Calculated properties

r2SCAN gives BaGa2Se4 [Cccm] (+2.25% biaxial strain in the (010) plane) a directionally averaged hole effective mass (harmonic mean) of 0.631 m₀, an E<sub>strained</sub> − E<sub>unstrained</sub> of 5.800 meV per atom and a mean in-plane stress σ<sub>∥</sub> (positive = tensile) of 1.405 GPa.

HSE06 predicts that ordered SnZnTe$_{0.5}$S$_{0.5}$Se [#156] (at 4 gigapascals) has a computed band gap of 0.00 eV.

PBEsol gives rhombohedral iridium gold fluoride IrAuF<sub>6</sub> [R-3] an elastic stiffness constant C<sub>44</sub> of 1.43 GPa and a Poisson's ratio from the Hill-averaged bulk and shear moduli of 0.440.

HSE06 gives tetragonal calcium magnesium antimonide CaMgSb [I4/mmm] a computed band gap of 0.00 eV.

r²SCAN+rVV10 gives monoclinic tin bismuth sulfide SnBi<sub>4</sub>S<sub>7</sub> [Cm] a ρ of 6.362 g cm⁻³, an average nearest-neighbor distance ⟨d<sub>NN</sub>⟩ of 2.753 angstrom, an a of 13.59 angstrom, a cell parameter along the b axis of 3.991 angstrom, a length of lattice vector c of 11.69 angstrom and an angle β between the conventional lattice vectors a and c of 103.9 degrees.

PBEsol predicts that Cs3Au2I [P4/mmm] has a computed band gap of 1.53 eV.

SOGGA predicts that La3Ga4 [Immm] has a computed band gap of 0.00 eV.

PET-OMat-S (machine-learned potential) predicts that rhombohedral iridium telluride Ir<sub>3</sub>Te<sub>2</sub> [R32] has a modulus of rigidity (Hill average) of 39.05 GPa, an E<sub>Hill</sub> of 107.4 GPa, an elastic stiffness constant C<sub>11</sub> of 231.4 GPa, an elastic stiffness constant C<sub>12</sub> of 147.8 GPa, an elastic stiffness constant C<sub>13</sub> of 83.11 GPa and an elastic stiffness constant C<sub>33</sub> of 215.3 GPa.

MACE-MPA-0 (machine-learned potential) gives trigonal NbSn<sub>2</sub>S<sub>5</sub>Se [P3m1] (remark: doubtful: it includes the strain energy of another functional's geometry) a formation energy from the elements of -0.53 eV/atom.

TASK gives monoclinic calcium chromium sulfide CaCr<sub>2</sub>S<sub>4</sub> [P2/m] (spins up-up-down) a largest on-site spin moment of 3.029 Bohr magnetons.

AM05 predicts that cubic intermetallic Co<sub>7</sub>Al [Fm-3m] has a computed band gap of 0.00 eV.

GW (G0W0 from r²SCAN) predicts that SiGe5N8 [Pm] has a computed band gap of 4.63 eV.

HSE06 gives triclinic Zn<sub>2</sub>Sn<sub>2</sub>BiAsSb<sub>2</sub> [P1] (remark: doubtful) a computed smallest valence-to-conduction band gap at the same k-point of 0.239 eV.

rSCAN gives monoclinic TiSi<sub>2</sub>O<sub>6</sub> [C2] a computed smallest valence-to-conduction band gap at the same k-point of 4.981 eV.

PET-OMat-S (machine-learned potential) gives tetragonal lead tin selenide Pb<sub>3</sub>Sn<sub>2</sub>Se<sub>5</sub> [I4/mmm] a formation energy from the elements of -0.51 eV/atom.

HSE06 predicts that trigonal Cd<sub>3</sub>HgSSe<sub>3</sub> [P3m1] has a computed band gap of 1.13 eV.

AM05 gives tetragonal intermetallic Au<sub>4</sub>Sn [I4/m] a density of states within about 0.2 eV of the Fermi energy of 0.312 states/eV per atom.

HSE06 predicts that tetragonal intermetallic SrMnPb [P4/nmm] (remark: not the ground state) has a density of states within about 0.2 eV of the Fermi energy of 0.226 states/eV per atom, a spin polarization around the Fermi energy of -49.18 % and a largest on-site spin moment of 4.563 Bohr magnetons.

r2SCAN predicts that tetragonal intermetallic Nb<sub>8</sub>Au [I4/mmm] (+2% biaxial strain in the (001) plane) has a (001) out-of-plane strain of -2.095 %.

PBEsol+DMFT gives cubic intermetallic LiZrPdAl [F-43m] a largest paramagnetic-state d-shell local moment at long times of 0.007 Bohr magnetons and a highest instantaneous on-site magnetic moment of the d electrons of 0.826 Bohr magnetons.

HSE06 predicts that AuSi4Sb2 [C2/m] (+2% biaxial strain in the (001) plane) has a computed band gap of 0.00 eV.

HISS predicts that monoclinic CmS<sub>2</sub> [P2<sub>1</sub>/m] has a largest on-site spin moment of 6.768 Bohr magnetons.

SevenNet-0 (machine-learned potential) predicts that monoclinic tantalum niobium chromium carbide TaNb<sub>4</sub>CrC<sub>3</sub> [Cm] has a modulus of rigidity (Hill average) of 65.75 GPa, an E<sub>Hill</sub> of 177.7 GPa, a Poisson's ratio from the Hill-averaged bulk and shear moduli of 0.351, a v<sub>L</sub> (polycrystal) of 5.768 km s⁻¹, a transverse acoustic velocity v<sub>T</sub> in polycrystalline form of 2.762 km s⁻¹ and a Debye temperature (elastic) of 386.3 K.

PET-OMat-S (machine-learned potential) predicts that MoPtPdCu [F-43m] (remark: without LO-TO splitting) has a highest phonon wavenumber at q = 0 (without LO–TO splitting) of 173 cm-1.